Task: estimate the r²SCAN result for ilmenite potassium metaantimonate.
Answer: zz component of the K electric-field-gradient tensor in its principal axis system -2.22 ×10²¹ V/m², asymmetry parameter of the electric field gradient at K 0.00, absolute value of the nuclear quadrupole coupling constant of potassium 3.24 MHz, highest-frequency K NQR line 1.62 MHz, zz component of the Sb electric-field-gradient tensor in its principal axis system 2.07 ×10²¹ V/m² and asymmetry parameter of the electric field gradient at Sb 0.00

Task: estimate the r2SCAN+rVV10 result for Bi4U3 (space group I-43d, #220).
Answer: zz component of the Bi electric-field-gradient tensor in its principal axis system 16.1 ×10²¹ V/m², asymmetry parameter of the electric field gradient at Bi 0.51, absolute value of the nuclear quadrupole coupling constant of bismuth 165 MHz and highest-frequency Bi NQR line 26.8 MHz

Task: estimate the r²SCAN result for Zn3AgTi2 (space group P4/mmm, #123).
Answer: zz component of the Ti electric-field-gradient tensor in its principal axis system 1.35 ×10²¹ V/m², asymmetry parameter of the electric field gradient at Ti 0.00, absolute value of the nuclear quadrupole coupling constant of titanium 8.07 MHz, highest-frequency Ti NQR line 1.73 MHz, zz component of the Ag electric-field-gradient tensor in its principal axis system 2.28 ×10²¹ V/m² and asymmetry parameter of the electric field gradient at Ag 0.00

Task: estimate the r²SCAN result for NiHf2N (space group Cmcm, #63).
Answer: zz component of the Ni electric-field-gradient tensor in its principal axis system -4.69 ×10²¹ V/m², asymmetry parameter of the electric field gradient at Ni 0.32, absolute value of the nuclear quadrupole coupling constant of nickel 18.4 MHz, highest-frequency Ni NQR line 9.35 MHz, zz component of the N electric-field-gradient tensor in its principal axis system -1.32 ×10²¹ V/m² and asymmetry parameter of the electric field gradient at N 0.67

Task: estimate the r²SCAN result for AlCu2SrSe4 (space group I-42m, #121).
Answer: zz component of the Sr electric-field-gradient tensor in its principal axis system 0.02 ×10²¹ V/m², zz component of the Cu electric-field-gradient tensor in its principal axis system 1.61 ×10²¹ V/m², asymmetry parameter of the electric field gradient at Cu 0.00, absolute value of the nuclear quadrupole coupling constant of copper 8.55 MHz, highest-frequency Cu NQR line 4.28 MHz and zz component of the Al electric-field-gradient tensor in its principal axis system -0.05 ×10²¹ V/m²

Q: What does r2SCAN+rVV10 give for MgY2P (space group R-3m, #166)?
A: The zz component of the Y electric-field-gradient tensor in its principal axis system is 2.17 ×10²¹ V/m², the asymmetry parameter of the electric field gradient at Y is 0.00, the zz component of the Mg electric-field-gradient tensor in its principal axis system is -1.77 ×10²¹ V/m², the asymmetry parameter of the electric field gradient at Mg is 0.00, the absolute value of the nuclear quadrupole coupling constant of magnesium is 8.53 MHz and the highest-frequency Mg NQR line is 2.56 MHz.

Task: estimate the r²SCAN result for SnGaAg2Sr (space group I4mm, #107).
Answer: zz component of the Sr electric-field-gradient tensor in its principal axis system 1.06 ×10²¹ V/m², asymmetry parameter of the electric field gradient at Sr 0.00, absolute value of the nuclear quadrupole coupling constant of strontium 7.80 MHz, highest-frequency Sr NQR line 1.30 MHz, zz component of the Ag electric-field-gradient tensor in its principal axis system 1.53 ×10²¹ V/m² and asymmetry parameter of the electric field gradient at Ag 0.93

Task: estimate the r2SCAN+rVV10 result for Th(NO3)2(OH)2·2H2O (space group C2/c, #15).
Answer: zz component of the Th electric-field-gradient tensor in its principal axis system 31.1 ×10²¹ V/m², asymmetry parameter of the electric field gradient at Th 0.09, absolute value of the nuclear quadrupole coupling constant of thorium 2336 MHz, highest-frequency Th NQR line 700 MHz, zz component of the N electric-field-gradient tensor in its principal axis system 0.54 ×10²¹ V/m² and asymmetry parameter of the electric field gradient at N 0.93

Task: estimate the r²SCAN result for Y3Fe7Ga2 (space group R-3m).
Answer: zz component of the Ga electric-field-gradient tensor in its principal axis system -8.03 ×10²¹ V/m², asymmetry parameter of the electric field gradient at Ga 0.00, absolute value of the nuclear quadrupole coupling constant of gallium 33.2 MHz and highest-frequency Ga NQR line 16.6 MHz

Q: What does r2SCAN+rVV10 give for KZr2Se6 (space group Immm)?
A: The zz component of the K electric-field-gradient tensor in its principal axis system is -1.66 ×10²¹ V/m², the asymmetry parameter of the electric field gradient at K is 0.28, the absolute value of the nuclear quadrupole coupling constant of potassium is 2.42 MHz, the highest-frequency K NQR line is 1.23 MHz, the zz component of the Zr electric-field-gradient tensor in its principal axis system is 0.75 ×10²¹ V/m² and the asymmetry parameter of the electric field gradient at Zr is 0.33.

Task: estimate the r²SCAN result for Pd8Ti2Sb (space group C2/m, #12).
Answer: zz component of the Ti electric-field-gradient tensor in its principal axis system 1.22 ×10²¹ V/m², asymmetry parameter of the electric field gradient at Ti 0.39, absolute value of the nuclear quadrupole coupling constant of titanium 7.27 MHz, highest-frequency Ti NQR line 1.53 MHz, zz component of the Sb electric-field-gradient tensor in its principal axis system -9.65 ×10²¹ V/m² and asymmetry parameter of the electric field gradient at Sb 0.73

Q: What does r²SCAN give for GaNi9Hf2 (space group P4/mmm, #123)?
A: The zz component of the Hf electric-field-gradient tensor in its principal axis system is 1.35 ×10²¹ V/m², the asymmetry parameter of the electric field gradient at Hf is 0.00, the absolute value of the nuclear quadrupole coupling constant of hafnium is 110 MHz, the highest-frequency Hf NQR line is 23.6 MHz, the zz component of the Ga electric-field-gradient tensor in its principal axis system is -0.25 ×10²¹ V/m² and the asymmetry parameter of the electric field gradient at Ga is 0.00.

Task: estimate the r²SCAN result for Sr2LaPd (space group P4/nmm).
Answer: zz component of the La electric-field-gradient tensor in its principal axis system 3.79 ×10²¹ V/m², asymmetry parameter of the electric field gradient at La 0.00, absolute value of the nuclear quadrupole coupling constant of lanthanum 18.9 MHz, highest-frequency La NQR line 4.04 MHz, zz component of the Pd electric-field-gradient tensor in its principal axis system -4.39 ×10²¹ V/m² and asymmetry parameter of the electric field gradient at Pd 0.00

Q: What does r2SCAN+rVV10 give for Ag2AlGeTe4 (space group Pmn21)?
A: The zz component of the Ge electric-field-gradient tensor in its principal axis system is 1.14 ×10²¹ V/m², the asymmetry parameter of the electric field gradient at Ge is 0.89, the absolute value of the nuclear quadrupole coupling constant of germanium is 5.39 MHz and the highest-frequency Ge NQR line is 0.837 MHz.

Task: estimate the r²SCAN result for AlGaAg2Ba (space group Imm2, #44).
Answer: zz component of the Ba electric-field-gradient tensor in its principal axis system -3.15 ×10²¹ V/m², asymmetry parameter of the electric field gradient at Ba 0.57, absolute value of the nuclear quadrupole coupling constant of barium 17.9 MHz, highest-frequency Ba NQR line 9.45 MHz, zz component of the Ga electric-field-gradient tensor in its principal axis system -4.27 ×10²¹ V/m² and asymmetry parameter of the electric field gradient at Ga 0.04

Task: estimate the r2SCAN+rVV10 result for VTe3 (space group Cmcm, #63).
Answer: zz component of the V electric-field-gradient tensor in its principal axis system 2.54 ×10²¹ V/m², asymmetry parameter of the electric field gradient at V 0.32, absolute value of the nuclear quadrupole coupling constant of vanadium 3.20 MHz and highest-frequency V NQR line 0.678 MHz

Task: estimate the r²SCAN result for Mn4La3Si4 (space group I-43m, #217).
Answer: zz component of the La electric-field-gradient tensor in its principal axis system -21.9 ×10²¹ V/m², asymmetry parameter of the electric field gradient at La 0.00, absolute value of the nuclear quadrupole coupling constant of lanthanum 109 MHz, highest-frequency La NQR line 23.4 MHz, zz component of the Mn electric-field-gradient tensor in its principal axis system -3.74 ×10²¹ V/m² and asymmetry parameter of the electric field gradient at Mn 0.00

Task: estimate the r²SCAN result for Ho5Ge3C (space group P6_3/mcm, #193).
Answer: zz component of the Ge electric-field-gradient tensor in its principal axis system 9.84 ×10²¹ V/m², asymmetry parameter of the electric field gradient at Ge 0.20, absolute value of the nuclear quadrupole coupling constant of germanium 46.7 MHz, highest-frequency Ge NQR line 7.75 MHz, zz component of the C electric-field-gradient tensor in its principal axis system -1.18 ×10²¹ V/m² and asymmetry parameter of the electric field gradient at C 0.00

Q: What does r²SCAN give for Sc4GeSiN2 (space group P-6m2)?
A: The zz component of the Ge electric-field-gradient tensor in its principal axis system is -23.7 ×10²¹ V/m², the asymmetry parameter of the electric field gradient at Ge is 0.00, the absolute value of the nuclear quadrupole coupling constant of germanium is 112 MHz, the highest-frequency Ge NQR line is 18.7 MHz, the zz component of the Si electric-field-gradient tensor in its principal axis system is -9.26 ×10²¹ V/m² and the asymmetry parameter of the electric field gradient at Si is 0.00.

Task: estimate the r2SCAN+rVV10 result for K2HgBr4 (potassium tetrabromomercurate) (space group Pbam, #55).
Answer: zz component of the K electric-field-gradient tensor in its principal axis system 0.77 ×10²¹ V/m², asymmetry parameter of the electric field gradient at K 0.96, absolute value of the nuclear quadrupole coupling constant of potassium 1.12 MHz and highest-frequency K NQR line 0.642 MHz

Q: What does r2SCAN+rVV10 give for BiCsSe2 (space group R-3m, #166)?
A: The zz component of the Cs electric-field-gradient tensor in its principal axis system is -13.5 ×10²¹ V/m², the asymmetry parameter of the electric field gradient at Cs is 0.00, the absolute value of the nuclear quadrupole coupling constant of cesium is 1.12 MHz, the highest-frequency Cs NQR line is 0.240 MHz, the zz component of the Bi electric-field-gradient tensor in its principal axis system is 1.60 ×10²¹ V/m² and the asymmetry parameter of the electric field gradient at Bi is 0.00.

Task: estimate the r²SCAN result for Co22B6Sb (space group Fm-3m, #225).
Answer: zz component of the B electric-field-gradient tensor in its principal axis system 0.59 ×10²¹ V/m², asymmetry parameter of the electric field gradient at B 0.00, absolute value of the nuclear quadrupole coupling constant of boron 0.576 MHz, highest-frequency B NQR line 0.288 MHz and zz component of the Sb electric-field-gradient tensor in its principal axis system 0.00 ×10²¹ V/m²

Task: estimate the r²SCAN result for Sc3RhIn2AlGe2 (space group Amm2).
Answer: zz component of the Rh electric-field-gradient tensor in its principal axis system -4.38 ×10²¹ V/m², asymmetry parameter of the electric field gradient at Rh 0.08, zz component of the In electric-field-gradient tensor in its principal axis system -12.3 ×10²¹ V/m², asymmetry parameter of the electric field gradient at In 0.59, absolute value of the nuclear quadrupole coupling constant of indium 230 MHz and highest-frequency In NQR line 37.3 MHz

Task: estimate the r²SCAN result for RuNaF5 (space group C2/c, #15).
Answer: zz component of the Na electric-field-gradient tensor in its principal axis system -0.116 ×10²¹ V/m², asymmetry parameter of the electric field gradient at Na 0.54, absolute value of the nuclear quadrupole coupling constant of sodium 0.292 MHz, highest-frequency Na NQR line 0.153 MHz, zz component of the Ru electric-field-gradient tensor in its principal axis system -15.8 ×10²¹ V/m² and asymmetry parameter of the electric field gradient at Ru 0.54

Task: estimate the r²SCAN result for AuPd2Sb (space group P4/mmm, #123).
Answer: zz component of the Pd electric-field-gradient tensor in its principal axis system -2.63 ×10²¹ V/m², asymmetry parameter of the electric field gradient at Pd 0.00, absolute value of the nuclear quadrupole coupling constant of palladium 42.0 MHz, highest-frequency Pd NQR line 12.6 MHz, zz component of the Sb electric-field-gradient tensor in its principal axis system 1.78 ×10²¹ V/m² and asymmetry parameter of the electric field gradient at Sb 0.00

Q: What does r²SCAN give for Ni3Ti4 (space group R-3, #148)?
A: The zz component of the Ni electric-field-gradient tensor in its principal axis system is -1.91 ×10²¹ V/m², the asymmetry parameter of the electric field gradient at Ni is 0.93, the absolute value of the nuclear quadrupole coupling constant of nickel is 7.49 MHz and the highest-frequency Ni NQR line is 4.25 MHz.

Q: What does r²SCAN give for RhZrSc (space group Cmcm, #63)?
A: The zz component of the Sc electric-field-gradient tensor in its principal axis system is -0.92 ×10²¹ V/m², the asymmetry parameter of the electric field gradient at Sc is 0.56, the absolute value of the nuclear quadrupole coupling constant of scandium is 4.88 MHz, the highest-frequency Sc NQR line is 1.01 MHz, the zz component of the Zr electric-field-gradient tensor in its principal axis system is 10.3 ×10²¹ V/m² and the asymmetry parameter of the electric field gradient at Zr is 0.19.

Task: estimate the r²SCAN result for Ga6Fe6Zr (space group Immm, #71).
Answer: zz component of the Zr electric-field-gradient tensor in its principal axis system -3.54 ×10²¹ V/m², asymmetry parameter of the electric field gradient at Zr 0.23, absolute value of the nuclear quadrupole coupling constant of zirconium 15.1 MHz and highest-frequency Zr NQR line 4.47 MHz

Q: What does r²SCAN give for α-cadmium sulfate?
A: The zz component of the Cd electric-field-gradient tensor in its principal axis system is 9.29 ×10²¹ V/m², the asymmetry parameter of the electric field gradient at Cd is 0.23, the zz component of the S electric-field-gradient tensor in its principal axis system is -1.11 ×10²¹ V/m², the asymmetry parameter of the electric field gradient at S is 0.35, the absolute value of the nuclear quadrupole coupling constant of sulfur is 1.86 MHz and the highest-frequency S NQR line is 0.947 MHz.

Task: estimate the r²SCAN result for InZnSc6 (space group P4/mmm, #123).
Answer: zz component of the Zn electric-field-gradient tensor in its principal axis system -0.25 ×10²¹ V/m², asymmetry parameter of the electric field gradient at Zn 0.00, absolute value of the nuclear quadrupole coupling constant of zinc 0.733 MHz, highest-frequency Zn NQR line 0.220 MHz, zz component of the In electric-field-gradient tensor in its principal axis system 0.75 ×10²¹ V/m² and asymmetry parameter of the electric field gradient at In 0.00

Q: What does r2SCAN+rVV10 give for C34H22N2S6 (space group P-1, #2)?
A: The zz component of the N electric-field-gradient tensor in its principal axis system is -5.63 ×10²¹ V/m², the asymmetry parameter of the electric field gradient at N is 0.17, the absolute value of the nuclear quadrupole coupling constant of nitrogen is 2.78 MHz and the highest-frequency N NQR line is 2.20 MHz.

Task: estimate the r²SCAN result for FeHfSb (space group P-62m, #189).
Answer: zz component of the Hf electric-field-gradient tensor in its principal axis system 7.17 ×10²¹ V/m², asymmetry parameter of the electric field gradient at Hf 0.72, absolute value of the nuclear quadrupole coupling constant of hafnium 584 MHz, highest-frequency Hf NQR line 118 MHz, zz component of the Fe electric-field-gradient tensor in its principal axis system -1.06 ×10²¹ V/m² and asymmetry parameter of the electric field gradient at Fe 0.84